Calculated properties

Within r2SCAN+rVV10, PbHg4Li5Sb3 (P-43m) is found to have an enthalpy of formation of -0.29 eV/atom. Within DFT (HSE06), MgCu2O4 (Fd-3m) (start: HSE06) is found to have a HSE06 band gap before the G0W0 quasiparticle correction of 2.07 eV. Zn3La2P4 (P21/m) was studied in PET-MAD, harmonic, on a structure that the potential relaxed and DFT didn't, where its minimum optical mode frequency at Γ from a machine-learning force field (MLFF, imaginary modes negative) equals 57 1/cm, its maximum phonon frequency at Γ from a machine-learned interatomic potential (no NAC) equals 342 1/cm, its lowest phonon frequency at cell-doubling wavevectors from a machine-learning potential (negative if imaginary) equals 33 1/cm, its frequency of the most unstable phonon mode with a machine-learned interatomic potential (negative, or 0 if all modes are stable) equals 0 1/cm, its maximum phonon frequency (machine-learning potential) equals 343 1/cm and its average vibrational frequency calculated with a machine-learned force field equals 179 1/cm. Within r²SCAN, the (021) surface of K3NaAg4(NO3)4F4 (Pm) is found to have a surface energy per unit area of 0.24 J/m2.